DFT results

formula & system & theory & remark & XPS chemical shift ΔE$_{b}$ of the Ga 2p level relative to its mean in the defect-free film [eV] \\
\hline
low-density a-InGaZnO$_{4}$ (ρ = 5.24 g/cm³) & Ga atom (neighbours O at 1.80, 1.86 and 1.88 Å; H at 1.65 Å; nearest metal Zn at 2.99 Å; 1.65 Å from the defect) at an O vacancy holding one H (charge +1; as H on metal; the missing O was bonded to 2 Ga and 1 Zn; nearest metals Ga at 1.7 Å, Ga at 1.8 Å, Zn at 3.4 Å, Ga at 3.9 Å and In at 3.9 Å) & HSE06 ΔSCF on r2SCAN geometries & not checked against measurements; a learned potential made the glass; without the cell's charged background, about 0.2 eV higher per unit of positive charge & 0.21 \\